First-principles data

| Compound | Space group | System | Functional | Work function φ [eV] |
|---|---|---|---|---|
| CoPd2Ni | Pmmm | (110) surface, 4.3 Å film | DFT-PBEsol | 5.18 |